{"compound": "Nd₈YCr₇O₂₄", "space_group": "P1̄, triclinic", "method": "r2SCAN+U", "G-modulus [GPa]": 92, "E-modulus [GPa]": 236}
{"compound": "CaAg₂Se₂", "space_group": "P3̄m1, trigonal", "method": "r2SCAN+rVV10", "G-modulus [GPa]": 25, "E-modulus [GPa]": 65}
{"compound": "Pd₂Te", "space_group": "Pnma, orthorhombic", "method": "r2SCAN", "G-modulus [GPa]": 16, "E-modulus [GPa]": 47}
{"compound": "Pd₆Ag₅Ga", "space_group": "Immm, orthorhombic", "method": "r2SCAN", "G-modulus [GPa]": 29, "E-modulus [GPa]": 82}
{"compound": "monoclinic potassium trifluorochromate(II)", "method": "r2SCAN+U", "G-modulus [GPa]": 20, "E-modulus [GPa]": 53}
{"compound": "TlSbO₃", "space_group": "R3̄, rhombohedral", "method": "r2SCAN", "G-modulus [GPa]": 20, "E-modulus [GPa]": 50}
{"compound": "Mg₄AuIn₂", "space_group": "I4/mmm, tetragonal", "method": "r2SCAN+rVV10", "G-modulus [GPa]": 18, "E-modulus [GPa]": 48}
{"compound": "Y₃Mg₂Ru", "space_group": "Cmmm, orthorhombic", "method": "r2SCAN", "G-modulus [GPa]": 29, "E-modulus [GPa]": 73}
{"compound": "Pr₆GeN₄", "space_group": "Cmcm, orthorhombic", "method": "r2SCAN", "G-modulus [GPa]": 59, "E-modulus [GPa]": 148}
{"compound": "LaSc₂O₄", "space_group": "Cmcm, orthorhombic", "method": "r2SCAN+rVV10", "G-modulus [GPa]": 90, "E-modulus [GPa]": 230}
{"compound": "Y2ZnAl3", "space_group": "R-3m", "method": "r2SCAN", "G-modulus [GPa]": 62, "E-modulus [GPa]": 149}
{"compound": "BaAuGa", "space_group": "P6₃/mmc, hexagonal", "method": "r2SCAN", "G-modulus [GPa]": 15, "E-modulus [GPa]": 40}
{"compound": "GdNiAl₂", "space_group": "Cmcm, orthorhombic", "method": "r2SCAN", "G-modulus [GPa]": 53, "E-modulus [GPa]": 134}
{"compound": "La₁₆VCu₁₅Sb₃₂", "space_group": "I4̄2m, tetragonal", "method": "r2SCAN+rVV10", "G-modulus [GPa]": 36, "E-modulus [GPa]": 92}
{"compound": "Y₅Te₇", "space_group": "C2/m, monoclinic", "method": "r2SCAN", "G-modulus [GPa]": 26, "E-modulus [GPa]": 67}
{"compound": "Tb4PTe3", "space_group": "Cmmm", "method": "r2SCAN", "G-modulus [GPa]": 40, "E-modulus [GPa]": 101}